DFT results

cobalt silicide Co3Si [Pm-3m], neutral vacancy on the silicon sublattice (V_Si), 32 atoms per supercell | HSE | near-Fermi-level density of states (DOS, window half-width ≈ 0.4 eV) 0.224 states/eV per atom | spin polarization near EF 12.85 % | maximum atom-resolved spin moment 1.908 μ_B
lanthanum scandium rhodium silicide LaScRhSi2 [I-4m2], tin on the silicon site (Sn_Si), substituted fraction x = 1/10 | vdW-DF-cx (remark: doubtful: it includes the strain energy of another functional's geometry) | substitution energy E_sub 0.64 eV
wurtzite zinc(II) oxide, rhodium on the zinc site (Rh_Zn), substituted fraction x = 1/18 | PBEsol+DMFT | long-time d-shell moment in the paramagnet (maximum over sites) 2.653 μ_B | largest unscreened (instantaneous) d-shell local moment 2.709 μ_B
KNaZnSe2, (001) film, about 8 Å thick (on the ordered crystal's own axes), with O for the outermost Se | GGA-PBEsol | electron affinity χ 2.14 eV
tungsten molybdenum carbide W4MoC5 [P-6m2], niobium on the tungsten site (Nb_W) (site 1 of 2), substituted fraction x = 1/16 | GGA-PBEsol | near-Fermi-level density of states (DOS, window half-width ≈ 0.4 eV) 0.212 states/eV per atom
Cr-Pt compound CrPt4 [C2/m], neutral vacancy on the chromium sublattice (V_Cr), 30 atoms per supercell | GGA-PBEsol | near-Fermi-level density of states (DOS, window half-width ≈ 0.4 eV) 1.246 states/eV per atom | spin polarization near EF 3.69 % | total spin moment per cell 2.685 μ_B | maximum atom-resolved spin moment 2.396 μ_B
rhodium silver fluoride RhAgF6 [R-3] | MS-B86bl | near-Fermi-level density of states (DOS, window half-width ≈ 0.4 eV) 0.532 states/eV per atom | spin polarization near EF -63.65 % | maximum atom-resolved spin moment 0.801 μ_B
Bi3TaO7 [C2221], Mo substituting for Ta, 1 in 4 | r²SCAN | total spin moment per cell 1 μ_B
aluminium diboride [P6/mmm], lithium on the aluminum site (Li_Al), substituted fraction x = 1/24 | r²SCAN | a-axis length 2.993 angstrom | lattice parameter c 3.253 angstrom | ⟨dNN⟩ (dopant site, 12-fold coordination) 2.380 angstrom | relative change in volume per atom -0.482 %
Ru-Co-Ni-Al compound RuCo2Ni3Al6 [P2/m], (100) face, 18.1 Å thin film | BLYP | near-Fermi-level density of states (DOS, window half-width ≈ 0.2 eV) 0.481 states/eV per atom | spin polarization near EF 3.69 % | maximum atom-resolved spin moment 0.221 μ_B
Al6C3N2 [R-3m], rhodium on the aluminum site (Rh_Al) (next to 1 N), substituted fraction x = 1/24 | PBEsol+DMFT | long-time d-shell moment in the paramagnet (maximum over sites) 0.501 μ_B | largest unscreened (instantaneous) d-shell local moment 1.254 μ_B
YSnSe2O [Cmme], Lu substituting for Y, 1 in 6 | optB88-vdW | near-Fermi-level density of states (DOS, window half-width ≈ 0.4 eV) 0.222 states/eV per atom
Nb2MoGe2 [P4/mbm] | GGA-PBEsol | ΔHf -0.36 eV atom⁻¹
Sn2O3 [R-3], sheet, 1 layer | r2SCAN+rVV10 | mean distance to the closest neighbouring atom 2.079 angstrom | geometric thickness (center to center of the outermost atoms) 4.426 angstrom | a-axis length 5.309 angstrom
FePt4Ni3 [I4/mmm], (100) surface, 5.7 Å film | r²SCAN | surface formation energy 2.33 J/m²
barium strontium zirconium oxide BaSr3Zr4O12 [Pm], neutral vacancy on the oxygen sublattice (V_O) (site 1 of 8), 40-atom cell, chemical potentials of the pure elements | r2SCAN+rVV10 | energy of formation 7.20 eV
HfZrCN [P3m1] | PET-OMat-S (machine-learned potential) | elastic constant C44 164.5 GPa | isotropic Poisson ratio (VRH) 0.226
Y6Sb5Se [C2/m], neutral Y vacancy (site 2 of 2), 36-atom cell, from the pure elements | HSE (remark: doubtful: it includes the strain energy of another functional's geometry) | energy of formation 3.80 eV
In2AsSb [P1], neutral As vacancy (site 2 of 2), 32-atom cell, from the pure elements | r²SCAN | energy of formation 2.58 eV
Y-Co-Zn compound Y2Co2Zn [Immm], copper on the cobalt site (Cu_Co), substituted fraction x = 1/12 | r²SCAN (remark: doubtful) | a-axis length 4.162 angstrom | unit-cell edge length b 5.379 angstrom | lattice parameter c 8.216 angstrom | average nearest-neighbor distance at the doped site 2.477 angstrom | relative change in volume per atom 1.818 %
Ti-Cu-Al compound Ti2CuAl [P21/m] | r²SCAN | a-axis length 5.653 angstrom | unit-cell edge length b 2.879 angstrom | lattice parameter c 7.961 angstrom | crystal density 5.090 g/cm3 | mean distance to the closest neighbouring atom 2.625 angstrom | β angle of the conventional unit cell 110.3 deg
Zn5S2SeTe2(11-20) [R3m], 8.1 Å thin film | r²SCAN | surface formation energy 0.26 J/m²
V3RuNi3Si5 [R3m], Nb substituting for V (site 2 of 3), 1 in 9 | r2SCAN+rVV10 (remark: doubtful: it includes the strain energy of another functional's geometry) | substitution energy E_sub 0.00 eV
barium zinc chloride BaZnCl4 [Pbcn], (001) face, 10.2 Å thin film | PET-OMat-S+D3(BJ) (machine-learned potential) | surface formation energy 0.28 J/m²
LaRh6In5 [Cmmm], (010) surface, 13.6 Å film | r²SCAN | mean distance to the closest neighbouring atom 2.760 angstrom | separation of the film's two opposite outermost atomic planes 11.86 angstrom | minimum distance between any two atoms 2.721 angstrom
rubidium lithium bromide RbLiBr2 [Immm] | PET-OMAD-S (machine-learned potential) (remark: without LO-TO splitting) | ω_max(Γ) 369 cm⁻¹
Ta-Mn-Ga compound TaMn4Ga [F-43m], neutral gallium antisite on the manganese site (Ga_Mn), 24 atoms per supercell | PBEsol+DMFT | long-time d-shell moment in the paramagnet (maximum over sites) 0.773 μ_B | largest unscreened (instantaneous) d-shell local moment 2.133 μ_B
Au-Ag compound Au2Ag [Pnma], neutral silver antisite on the gold site (Ag_Au) (site 2 of 2), 24 atoms per supercell | HISS | near-Fermi-level density of states (DOS, window half-width ≈ 0.4 eV) 0.206 states/eV per atom
Hf8InGaC4Te2 [Imm2] | N12 (remark: doubtful: it includes the strain energy of another functional's geometry) | ΔHf -0.83 eV atom⁻¹
Al2PAs(110) [I-42d], 5.9 Å thin film | GGA-PBEsol | surface formation energy 0.96 J/m²
molybdenum cobalt germanide MoCoGe4 [Pmc21] | r2SCAN+rVV10 (remark: doubtful: it includes the strain energy of another functional's geometry) | ΔHf 0.00 eV atom⁻¹
Co-Ni compound Co4Ni3 [Immm], (110) face, 4.0 Å thin film | GGA-PBEsol | near-Fermi-level density of states (DOS, window half-width ≈ 0.2 eV) 1.175 states/eV per atom | spin polarization near EF -71.93 % | maximum atom-resolved spin moment 1.819 μ_B